Simulation summary

r2SCAN+rVV10 with independent particles and HSE06's gap, where absorption reaches 1 per μm predicts that MgHgTe<sub>2</sub> (space group R3m) has an E(α = 1 μm⁻¹) of 1.06 eV.
an independent-particle absorption spectrum (r2SCAN, shifted to G0W0's gap) gives Ca<sub>3</sub>MoO<sub>6</sub> (space group R-3) an E(α = 1 μm⁻¹) of 4.67 eV, a theoretical offset of the absorption edge above E<sub>g</sub> of 0.10 eV, a birefringence Δn at 589 nm of 0.028 and an index of refraction at 589 nm of 2.05.
r2SCAN with independent particles and HSE06's gap, where absorption reaches 1 per μm predicts that Ag2CdSiTe4 (space group I-42m) has an E(α = 1 μm⁻¹) of 1.33 eV.
r2SCAN+U with independent particles and r2SCAN+U's gap, where absorption reaches 1 per μm gives Cu<sub>4</sub>O<sub>3</sub> (space group I4<sub>1</sub>/amd) (remark: by direct transitions alone, 0.32 eV above the indirect gap) an E(α = 1 μm⁻¹) of 1.55 eV.
r2SCAN+rVV10 with independent particles and r2SCAN+rVV10's gap, where absorption reaches 1 per μm gives cubic spinel zinc indate (gap: own, wavelength: 589, thickness: 500) (remark: 0.48 eV above the gap) an E(α = 1 μm⁻¹) of 2.40 eV.
r2SCAN with independent particles and HSE06's gap, where absorption reaches 1 per μm gives ν-dysprosium borate (space group P-1) (gap: HSE06, wavelength: 589, thickness: 500) (remark: by direct transitions alone, 0.22 eV above the indirect gap) an E(α = 1 μm⁻¹) of 7.53 eV.
r2SCAN with independent particles and HSE06's gap, where absorption reaches 1 per μm gives CdZn7Se8 (space group F-43m) an E(α = 1 μm⁻¹) of 2.18 eV.
r2SCAN with independent particles and HSE06's gap, where absorption reaches 1 per μm predicts that kesterite-type Ag₂ZnGeS₄ has an E(α = 1 μm⁻¹) of 2.29 eV.
r2SCAN+rVV10 with independent particles and HSE06's gap, where absorption reaches 1 per μm gives pseudobrookite Ga<sub>2</sub>TiO<sub>5</sub> (remark: by direct transitions alone, 0.40 eV above the indirect gap) an E(α = 1 μm⁻¹) of 5.06 eV.
r2SCAN with independent particles and HSEsol's gap, where absorption reaches 1 per μm gives Ba<sub>4</sub>SbCl<sub>5</sub> (space group Immm) (gap: own, wavelength: 2000, thickness: 500) an E(α = 1 μm⁻¹) of 1.84 eV.
r2SCAN with independent particles and HSE06's gap, where absorption reaches 1 per μm gives K<sub>4</sub>CdP<sub>2</sub> (space group R-3m) (remark: by direct transitions alone, 0.67 eV above the indirect gap) an E(α = 1 μm⁻¹) of 2.11 eV.
r2SCAN+rVV10 with independent particles and HSE06's gap, where absorption reaches 1 per μm predicts that MgHg<sub>2</sub>Cd<sub>2</sub>Te<sub>5</sub> (space group R3m) (gap: HSE06, wavelength: 589, thickness: 30) has an E(α = 1 μm⁻¹) of 0.83 eV.
r2SCAN+rVV10 with independent particles and G0W0's gap, where absorption reaches 1 per μm predicts that MgZn<sub>2</sub>S<sub>3</sub> (space group Cmc2<sub>1</sub>) (gap: G0W0, wavelength: 589, thickness: 500) has an E(α = 1 μm⁻¹) of 4.41 eV.
r2SCAN+rVV10 with independent particles and HSE06's gap, where absorption reaches 1 per μm gives Ca<sub>5</sub>In<sub>2</sub>Sb<sub>6</sub> (space group Pbam) (remark: 0.42 eV above the gap) an E(α = 1 μm⁻¹) of 1.05 eV.
r2SCAN with independent particles and HSE06's gap, where absorption reaches 1 per μm gives Ga2S5 (space group C2/m) (remark: by direct transitions alone, 0.69 eV above the indirect gap) an E(α = 1 μm⁻¹) of 2.77 eV.
r2SCAN with independent particles and HSE06's gap, where absorption reaches 1 per μm gives magnesium orthotellurate (Mg<sub>3</sub>TeO<sub>6</sub>) (space group R-3) (gap: HSE06, wavelength: 193, thickness: 500) (remark: by direct transitions alone, 0.44 eV above the indirect gap) an E(α = 1 μm⁻¹) of 5.55 eV.
r2SCAN+U with independent particles and HSE06's gap, where absorption reaches 1 per μm gives monoclinic CuMnO<sub>2</sub> (gap: HSE06, wavelength: 589, thickness: 50) (remark: by direct transitions alone, 0.44 eV above the indirect gap) an E(α = 1 μm⁻¹) of 2.47 eV.
r2SCAN with independent particles and r2SCAN0's gap, where absorption reaches 1 per μm predicts that K3Sc(BO3)2 (space group P-3m1) (gap: own, wavelength: 589, thickness: 500) (remark: 1.24 eV above the gap) has an E(α = 1 μm⁻¹) of 6.75 eV.
r2SCAN with independent particles and HSE06's gap, where absorption reaches 1 per μm gives In<sub>8</sub>SiO<sub>14</sub> (space group Pmc2<sub>1</sub>) an E(α = 1 μm⁻¹) of 2.80 eV.
r2SCAN with independent particles and HSE06's gap, where absorption reaches 1 per μm gives orthorhombic perovskite strontium zirconate (space group Pnma) (gap: HSE06, wavelength: 589, thickness: 500) (remark: by direct transitions alone, 0.18 eV above the indirect gap) an E(α = 1 μm⁻¹) of 5.51 eV.
r2SCAN with independent particles and HSE06's gap, where absorption reaches 1 per μm predicts that mercury(II) hydroxide fluoride (Hg(OH)F) (space group P2<sub>1</sub>2<sub>1</sub>2<sub>1</sub>) (remark: by direct transitions alone, 0.65 eV above the indirect gap) has an E(α = 1 μm⁻¹) of 3.48 eV.
r2SCAN+rVV10 with independent particles and HSE06's gap, where absorption reaches 1 per μm predicts that K<sub>2</sub>AgRhCl<sub>6</sub> (space group P-3m1) (remark: by direct transitions alone, 0.29 eV above the indirect gap) has an E(α = 1 μm⁻¹) of 3.12 eV.
r2SCAN+rVV10 with independent particles and HSE06's gap, where absorption reaches 1 per μm predicts that MnIn<sub>2</sub>F<sub>6</sub> (space group Imma) has an E(α = 1 μm⁻¹) of 3.55 eV.
r2SCAN with independent particles and HSE06's gap, where absorption reaches 1 per μm predicts that Hf2ZrN4 (space group Pnma) (remark: 0.35 eV above the gap) has an E(α = 1 μm⁻¹) of 2.34 eV.